DFT results

Calculations on a freestanding (100)-oriented HfO₂ thin film 6 cation layers thick, cut from the ferroelectric orthorhombic Pca2_1 phase (Y-doped in the outermost cation plane, 2 Hf replaced and 1 O removed per 1×2 cell of 51 Å², no adsorbates, polar axis c) with one-shot HSE06 on r²SCAN+rVV10 orbitals and geometries (remark: not checked against measurements; the doped film is only metastable; the k-mesh can miss a band edge) yield a dopant-side surface ionization potential of 7.26 eV, an ionization potential on the side away from the dopants of 8.45 eV, an EA (surface nearest the dopants) of 1.97 eV, an electron affinity E_ea of the film face away from the dopants of 3.16 eV and a theoretical bandgap energy (counting any surface states) of 5.29 eV.
Calculations on the reaction O-Hf(C5H5)(NMe2)2* + H2O → O-Hf(NMe2)2(OH)* + CpH (co-reactant's ligand exchange; following O-H* + HfCp(NMe2)3 → O-Hf(C5H5)(NMe2)2* + HNMe2; the grafted Hf is bonded to one O of the surface) on α-cristobalite SiO₂(101) with 4.9 Q3 silanols (single Si-OH) per nm² (1.63 nm² surface cell) with transition-state theory on rev-vdW-DF2//r²SCAN+rVV10 (remark: r2SCAN+rVV10 missed its lab check on barriers; a higher saddle may lie on the way) yield a common logarithm of the barrier-crossing frequency per free site, in s⁻¹, from the gas at 1 Torr and 100 °C of -0.5, a common logarithm of the barrier-crossing frequency per free site, in s⁻¹, from the gas at 1 Torr and 200 °C of 0.1, a common logarithm of the barrier-crossing frequency per free site, in s⁻¹, from the gas at 1 Torr and 300 °C of 0.5, a common logarithm of the barrier-crossing frequency per free site, in s⁻¹, from the gas at 1 Torr and 400 °C of 0.8, a log₁₀ of the first-order rate constant for reaction from the adsorbed state, in s⁻¹, at 100 °C of 1.6 and a log₁₀ of the first-order rate constant for reaction from the adsorbed state, in s⁻¹, at 200 °C of 4.1.
With r2SCAN meta-GGA, we obtain for Cl on C's site next to N on C's site in 4H-SiC (P63mc) (4H polytype, charge +2, on the C site with 4 Si at 1.88 to 1.90 Å, atom: Cl with 4 Si at 2.21 to 2.67 Å and 1 N at 2.74 Å, part of the defect) a QTAIM atomic charge of Cl in the ground state of -0.90 e.
Calculations on Li2PdAl (F-43m) (r2SCAN structure) with HSE06 hybrid DFT yield a product of bulk resistivity and electron mean free path, ρ₀λ, for constant mean free path of 8.17 ×10⁻¹⁶ Ω m².
Calculations on the gas-phase dissociative electron attachment e⁻ + ZrH3(SH) → ZrH2(SH) + H⁻ with B2GP-PLYP-D3(BJ)//ωB97X-D3(BJ) (remark: not checked against measurements) yield an E_th (thermochemical, 0 K) of 2.47 eV.
With ωB97M-V//ωB97X-D3(BJ), we obtain for the gas-phase dissociative ionization e⁻ + Si(NH2)(NMe2)2 → Si(NH2)(NMe2)⁺ + NMe2 + 2 e⁻ (remark: not checked against measurements) an E_th (thermochemical, 0 K) of 9.68 eV.
With PBE0-D3(BJ)//ωB97X-D3(BJ), we obtain for the gas-phase dissociative electron attachment e⁻ + InHMe2 → InHMe + CH3⁻ (remark: not checked against measurements) an E_th (thermochemical, 0 K) of 2.70 eV.
Calculations on Lu-doped monoclinic ZrO₂ (P21/c) with Lu on 6.25% of cation sites and charge-compensating vacancies on 1.56% of O sites (Zr₃₀Lu₂O₆₃ SQS supercell, one configuration, matched to the polar phase's (001) plane at +2% biaxial strain, own lowest-energy orientation) with r2SCAN meta-GGA (remark: not checked against measurements) yield a theoretical bandgap energy (counting any defect levels) of 3.98 eV.
With ωB97M-V//ωB97X-D3(BJ), we obtain for the gas-phase dissociation GeMe3(Me-amd) → GeMe3 + Me-amd (Me-amd: N,N'-dimethylacetamidinato) (remark: not checked against measurements) a bond dissociation energy at 0 K of 3.39 eV.
Calculations on Hf-substituted perovskite CaTiO₃ (3 Hf on Ti sites per 8 formula units) (single SQS, zero stress, space group P1) with DD-PBE0 on r²SCAN+rVV10 geometries (remark: not checked against measurements) yield a theoretical bandgap energy of 4.27 eV.
With r2SCAN meta-GGA, we obtain for Al_Ta in ferroelectric LiTaO₃ (R3c) (remark: this charge state isn't settled) a shortest Al–O bond length, q = +3 of 1.73 Å, an off-centre displacement of the Al atom at charge +3 of 0.66 Å, a shortest Al–O bond length, q = +2 of 1.73 Å, an off-centre displacement of the Al atom at charge +2 of 0.62 Å, a shortest Al–O bond length, q = +1 of 1.76 Å and an off-centre displacement of the Al atom at charge +1 of 0.50 Å.
Calculations on a hydroxyl's O at interstitial H (charge +1) in amorphous ternary oxide containing indium and zinc in a mole ratio of 1 to 1 with HSE06 ΔSCF on r²SCAN geometries (remark: a learned potential made the glass; without the cell's charged background, about 0.2 eV higher per unit of positive charge; some sites aren't minima in HSE06; most sites include a lasting rearrangement of the glass) yield an average O 1s binding energy shift of the 3 O atoms coordinated by 3 Zn, with respect to the O average in the defect-free film of 1.34 eV.
Calculations on a Zn atom (in CH3Zn; bonded to C, and to 3 Cu of the surface) of reacted ZnMe2 (split into CH3Zn (on Cu) and CH3 (on Cu)) on adsorbate-free Cu(111) (coverage 1.14 × 10¹⁴ cm⁻²) with r²SCAN ΔSCF on r²SCAN+rVV10 geometries (remark: not checked against measurements; other products may be lower) yield a core-level Zn 2p3/2 binding-energy shift (relative to Zn bonded to 2 C in gaseous ZnMe2, after adding the adsorbate-free surface's work function) of -2.58 eV, an initial-state part of the Zn 2p3/2 shift (relative to Zn bonded to 2 C in gaseous ZnMe2, after adding the adsorbate-free surface's work function) of 0.62 eV and a final-state (screening) part of the Zn 2p3/2 shift (relative to Zn bonded to 2 C in gaseous ZnMe2, after adding the adsorbate-free surface's work function) of -3.20 eV.
With r²SCAN ΔSCF on r²SCAN+rVV10 geometries, we obtain for an O atom (in C2H3O; bonded to C, and to Ir of the surface) of reacted acetic acid (split into C2H3O (on Ir and O) and OH (on Ir)) on (2×2)-O_fcc/Ir(111) at θ_O = 0.25 (coverage 0.98 × 10¹⁴ cm⁻²) (remark: other products may be lower) a binding energy of the O 1s photoemission line (zero at the Fermi level, calibrated using one measured line) of 531.17 eV.
With r²SCAN-D4//ωB97X-D3(BJ), we obtain for the gas-phase abstraction reaction of O atoms with SiH(CH₃)₃ to give Si(CH₃)₃ and OH (remark: the same calculation in ωB97M-V missed its lab check on activation energies; a lower saddle may exist) a Δ‡H at 298 K (triplet PES, referenced to separated reactants) of -37.7 kJ mol⁻¹.
Calculations on wz-AlN with a cation-site Sc concentration of 50% (film orientation (0001), -1% biaxial strain, single quasi-random Al₂₄Sc₂₄N₄₈ supercell, lowest unconstrained path located for switching 48 formula units) with HSE06 on r²SCAN+rVV10 geometries yield a theoretical bandgap energy (at the transition state) of 3.32 eV.
With ωB97M-V/SMD//B3LYP-D4, we obtain for Si–O bond cleavage in Si(OSiH₃)₂F-OSiH₃ (a cluster model of SiO₂) by HCl in aqueous solution (3 more waters included explicitly, 1 mol dm⁻³ etchant with its components already associated, proceeds associatively) (remark: this method missed its lab check) a gas-phase electronic contribution to ΔG‡ at 25 °C of -24.1 kJ mol⁻¹, a solvation contribution to the Gibbs free energy of activation (implicit solvent, 25 °C) of 59.6 kJ mol⁻¹, a zero-point component ΔE_ZPE of the Gibbs activation energy at 25 °C of 2.1 kJ mol⁻¹, a thermal enthalpy contribution to ΔG‡ at 25 °C of 5.6 kJ mol⁻¹ and an entropic component of the activation free energy (−TΔS, 25 °C) of 44.8 kJ mol⁻¹.
With HSE06 on r²SCAN geometries, we obtain for an H atom (neighbours Zn at 1.74 Å (which has 3 O), In at 1.94 Å (5 O); nearest O at 2.57 and 2.69 Å) at an O vacancy holding one H (charge +1; as H on metal; the missing O was bonded to 1 In, 2 Ga and 1 Zn; nearest metals Zn at 1.9 Å, In at 2.0 Å, Ga at 2.4 Å, Ga at 2.9 Å and Ga at 3.2 Å) in amorphous In-Ga-Zn oxide (In:Ga:Zn = 1:2:1) (remark: such values missed their lab check, which had only other elements; a learned potential made the glass; includes a lasting rearrangement of the glass) an electric quadrupole coupling constant C_Q of the ²H nucleus of 0.046 MHz and a η (EFG) of 0.53.
With ωB97M-V/SMD//B3LYP-D4, we obtain for the aqueous cleavage of the Ge-O bond of GeF3-OSiH3 (a cluster model of SiGe's oxide) by HCl (3 further explicit waters, etchant at 1 mol/L, its parts already together, associative path) (remark: this method missed its lab check) a ΔG‡(25 °C, largest rise from reactants or any earlier minimum) of 38.5 kJ mol⁻¹ and a per-bond log10 TST rate (rate in s⁻¹) for 1 M preassociated etchant at T = 25 °C of 6.1.
Calculations on interstitial F in amorphous In-Ga-Zn oxide (In:Ga:Zn = 3:2:1) (at a site where it rests at charge -1 as a fluoride ion, with F bonded to Ga at 2.04 Å, In at 2.21 Å, Fermi level at the conduction band minimum, against ½F2) with DD-PBE0 (remark: a learned potential made the glass; not checked against measurements; one site in one model) yield a formation energy in charge state -1 of -3.38 eV.
Calculations on Si–O bond cleavage in Si(OSiH₃)(OH)₂-OSiH₃ (a cluster model of SiO₂) by H₃PO₄ in aqueous solution (3 extra explicit H2O, [etchant] = 1 M, associative pathway) with B3LYP-D4/C-PCM (remark: this method missed its lab check) yield a G(top) − G(bottom) at 25 °C for the two points that set the ωB97M-V barrier of 69.2 kJ mol⁻¹.
Calculations on the gas-phase reaction SeH(NHMe) → Se + MeNH2 with PBE0-D3(BJ) (remark: not checked against measurements) yield a reaction enthalpy change, ΔH_rxn (298 K) of 125.5 kJ mol⁻¹ and a ΔS(298 K, 1 bar) for the reaction of 119 J/(mol K).
Calculations on the aqueous Ge(OH)₃-SiH₃ + OH⁻ reaction (Ge–Si cleavage, SiGe cluster model) (3 extra explicit H2O, [etchant] = 1 M, associative pathway) with ωB97M-V/SMD//B3LYP-D4 (remark: this method missed its lab check; the change with temperature is unreliable; ωB97M-V's barriers for Ge and SiGe are far above those from measured etch rates) yield a ΔG‡(80 °C, largest rise from reactants or any earlier minimum) of 92.3 kJ mol⁻¹ and a base-10 logarithm of the per-bond Eyring rate in s⁻¹ at 80 °C and an etchant concentration of 1 mol L⁻¹ of -0.8.
Calculations on gaseous Se(SiH3)Cl (name: chloro(silyl)selenium) with ωB97M-V without VV10//ωB97X-D3(BJ) (remark: not checked against measurements) yield an average static electronic dipole polarizability of 10.6 Å^3.
With transition-state theory on optB88-vdW//r²SCAN+rVV10, we obtain for the reaction N-H* + SiMe3(NMe2) → N-SiMe3* + HNMe2 (SiMe3(NMe2) = (dimethylamino)trimethylsilane) on NH₂/NH₃-terminated AlN(0001), with NH₂ on 3/4 and NH₃ on 1/4 of the topmost Al atoms (at a gas pressure of 10 Pa, in a 1.00 nm² simulation cell) (remark: r2SCAN+rVV10 missed its lab check on sticking probabilities; a lower path may exist; the polar slab has an unscreened field) a lg(r_net / s⁻¹) per site, competing pathways excluded, T = 150 °C of -27.3, a lg(r_net / s⁻¹) per site, competing pathways excluded, T = 250 °C of -22.7, a lg(r_net / s⁻¹) per site, competing pathways excluded, T = 350 °C of -19.6 and a lg(r_net / s⁻¹) per site, competing pathways excluded, T = 450 °C of -17.3.
Calculations on wurtzite GaN with Zn on 16.7% of the cation sites and Ge on 16.7% of the cation sites (stress-free, one quasi-random Ga32Zn8Ge8N48 cell) with r2SCAN meta-GGA (remark: not checked against measurements) yield a cell length a of 3.188 Å and a c of 5.195 Å.
Calculations on the reaction AsH2C(CH3)3(g) → AsHC(CH3)3* + H* (dissociative adsorption) at the two atoms of the upper terrace's last dimer (bare Si and bare Si) on clean Si(001)-2×1 with rebonded SB steps (4.73 nm² cell) with r²SCAN+rVV10 (remark: this method missed its lab check on barriers; a bare dimer is flat rather than buckled in some state; other bonds change too; the steps were kept buckled, though a level form with spins is lower in some methods) yield an activation energy from the adsorbed state of 0.85 eV.
Calculations on the dissociation of gaseous TiF(OH)₂⁻ into TiF(OH)⁻ and OH with ωB97M-V//ωB97X-D3(BJ) (remark: not checked against measurements) yield a dissociation energy at 0 K of 4.75 eV.
Calculations on gaseous SiI3⁻ (singlet, anion of: triiodosilyl radical) with ωB97X-D3(BJ) yield a zero-point energy correction of 0.072 eV.
With r2SCAN meta-GGA, we obtain for vanadium at the Zn position in ZnInGaO₄ (zinc indium gallium oxide) (R3m) (ordered structure, +3 charge state) a smallest eigenvalue of the on-site force-constant matrix of V of 34.2 eV/Å², an intermediate principal value of the onsite force-constant tensor Φ_ii of the vanadium atom of 48.1 eV/Å² and an on-site force constant of V along the stiffest direction of 48.1 eV/Å².
Calculations on loss of one Cl atom from adsorbed SiCl₃CH₃ to the surface, forming SiCl₂CH₃* and Cl*, on Si-terminated MoSi₂(112) in the tetragonal phase with optB88-vdW//rev-vdW-DF2 (remark: the same calculation in rev-vdW-DF2 missed its lab check) yield an activation energy (E_a) relative to the adsorbed reactant state of 0.76 eV and an E_a,app (from the gas-phase reactant) of 0.22 eV.
With DD-RSH-CAM, we obtain for C_Te in rhombohedral Bi₂Te₃ (R3̄m) (at the 6c lattice site, which has 3 bismuth and 2 tellurium atoms as neighbours (mean distance 3.36 Å)) (remark: this charge state isn't settled) a shortest C–Bi bond length, q = -2 of 2.26 Å and an off-centre displacement of the C atom at charge -2 of 0.70 Å.